{"formula": "hexagonal Ni2SeS", "sg": "P-6m2", "xc": "GGA-PBE", "electronic DOS in a window of about ±0.2 eV centered on the Fermi energy [states/eV per atom]": 0.686, "mean Fermi velocity ⟨vF⟩ [10⁵ m/s]": 3.429}
{"formula": "cubic Ni4N", "xc": "SevenNet-0 (machine-learned potential)", "volume per atom [Å³/atom]": 10.2}
{"formula": "cubic Re2VAl", "sg": "F-43m", "case": "+1.5% axial strain in the [001] direction", "xc": "CHGNet 0.3.0 (machine-learned potential)", "total energy per atom referenced to zero strain [meV atom⁻¹]": -0.175, "axial stress under uniaxial loading (tensile positive) [GPa]": -0.272}
{"formula": "rhombohedral Zn3Mg5S8", "sg": "R3m", "case": "at 5 GPa", "xc": "GGA-PBE", "lattice parameter a [Å]": 3.572, "cell length c [Å]": 72.05, "ρ_calc [g cm⁻³]": 3.592, "average nearest-neighbor distance [Å]": 2.539, "shortest center-to-vertex distance in the Mg coordination polyhedron [Å]": 2.543, "maximum first-shell bond length around magnesium [Å]": 2.615}
{"formula": "brookite TiO2", "sg": "Pbca", "xc": "GGA-PBEsol", "directionally averaged hole effective mass (harmonic mean) [m_e]": 1.454, "measured": "TiO2 (anatase, I41/amd): hole mass = 0.8 m_e"}
{"formula": "Sb4SSe5", "case": "sheet", "xc": "GGA-PBE", "electron affinity [eV]": 4.88}
{"formula": "orthorhombic SnPbSTe", "sg": "Amm2", "xc": "rev-vdW-DF2", "conduction-band effective mass [m_e]": 0.13}
{"formula": "SrCu2Sb2", "sg": "P4/nmm", "case": "+1% biaxial strain in the (001) plane, other dimensions held", "xc": "revTPSS", "electronic DOS in a window of about ±0.2 eV centered on the Fermi energy [states/eV per atom]": 0.314}
{"formula": "NaSbBr4", "case": "sheet, on the lattice of AgSbBr4", "xc": "GGA-PBEsol", "conduction-band effective mass [m_e]": 0.43}
{"formula": "orthorhombic SiGe3O8", "sg": "Immm", "case": "+3% biaxial strain parallel to (001), zero out-of-plane strain", "xc": "rigid-ion Morse (force field)", "total energy per atom referenced to zero strain [meV atom⁻¹]": 35.22, "average in-plane normal stress (+ tensile, − compressive) [GPa]": 19.06}
{"formula": "tetragonal Cu3Li", "sg": "I4/mmm", "xc": "GGA-PBE", "calculated energy gap [eV]": 0.00}
{"formula": "InAlPAs", "sg": "Pmm2", "case": "+1% uniaxial strain along [100]", "xc": "MS2", "calculated energy gap [eV]": 1.47}